Simulation summary

The ligand transfer F* + SiBr4 → Br* + SiFBr3, which hands Br to a top Zn atom (originally bonded to 5 F) on ZnF2(110) slab (1.65 nm² cell) was studied in r2SCAN+rVV10, where its bromine-zinc distance in the transition-state geometry, for the bond that forms equals 2.59 angstrom, its silicon-fluorine distance in the transition-state geometry, for the bond that forms equals 2.18 angstrom, its interatomic Si-Br distance in the activated complex (bond cleaved by the reaction) equals 2.35 angstrom and its ω_imag at the TS, lower bound on its absolute value equals 108 1/cm. the reaction Ni(cyclo[CCHCHCHCH])* → Ni* + cyclo[CCHCHCHCH]* on Ni/Si-terminated NiSi(010) (axes b < a < c) was studied in optB88-vdW//rev-vdW-DF2 (remark: this method puts whole depositions too far uphill), where its reaction energy with each species adsorbed separately equals -0.14 eV. Within r2SCAN, a Zn atom (bonded to 4 O; 3.47 Å from the defect) at an O vacancy (charge +2; the missing O was bonded to 4 In; nearest metals In at 1.7 Å, In at 2.5 Å, In at 2.7 Å, In at 2.7 Å and Zn at 3.5 Å) in a-InZnO (In:Zn = 1:1) (remark: not checked against measurements; a learned potential made the glass; the structure isn't a minimum in HSE06; without the cell's charged background, about 0.2 eV higher per unit of positive charge; with the core hole its sign may differ) is found to have a Zn 1s XPS binding energy shift (initial-state approximation) referenced to the mean of all Zn sites in the defect-free film of -0.12 eV and an initial-state zinc 1s core-electron binding energy minus that of the same atom without the defect of 0.22 eV. the product complex of the gas-phase abstraction Ni(tmeda)Cl2 + Cl → Ni(CH3N(CH2)CH2CH2N(CH3)CH3)Cl2 + HCl (doublet; tmeda: tetramethylethylenediamine) was studied in ωB97M-V//ωB97X-D3(BJ) (remark: not checked against measurements; spin-contaminated), where its H − H(separated reactants) at 298 K equals -110.6 kJ mol⁻¹. Within r2SCAN+rVV10, a 3-layer stack of α-In2Se3-type Ga2Se3 (fourfold side down) in AbBcA BcCaB CaAbC stacking (sites lettered from the bottom, anions in capitals) (remark: not checked against measurements; rough, as the gap is nearly or fully closed) is found to have a per-interface interlayer cohesive energy of 16.95 meV Å⁻², a ΔV (top vacuum − bottom vacuum) of -2706.2 mV and an out-of-plane 2D polarization (positive upward) of -23.961 pC/m. Within r2SCAN, an interstitial Au atom in WO3 [P2_1/c, no. 14] (remark: this charge state isn't settled) is found to have a Bader charge on Au for defect charge state q = +4 of 1.45 e, a Bader charge on Au for defect charge state q = +3 of 1.23 e and a Bader charge on Au for defect charge state q = +1 of 0.67 e. A Zn atom (bonded to 4 O; to 5 O without the defect; 2.64 Å from the defect) at an O vacancy (charge +2; the missing O was bonded to 2 In, 1 Ga and 1 Zn; nearest metals Ga at 2.1 Å, In at 2.3 Å, Zn at 2.6 Å, In at 3.1 Å and Zn at 3.3 Å) in non-crystalline In–Ga–Zn oxide with [In]:[Ga]:[Zn] = 1:2:1 was studied in r2SCAN (remark: such values missed their lab check; a learned potential made the glass; the sign means little, as η is near 1), where its electric quadrupole interaction constant C_Q(⁶⁷Zn) equals 25.9 MHz and its asymmetry parameter η of the electric field gradient tensor equals 1. the third transition state in the aqueous cleavage of the Ge-Si bond of Ge(OH)2-Si on an edge of a ten-atom cage cut from silicon and capped with H, as on a (100) face, with Si elsewhere (a cluster model of SiGe) by HF (3 further explicit waters, etchant at 1 mol/L, associative path; at this point: 2 H transfers) was studied in ωB97M-V/SMD//B3LYP-D4, where its net atomic charge of the germanium centre from intrinsic atomic orbitals equals 1.39 e and its IAO charge on the leaving Si equals -0.18 e.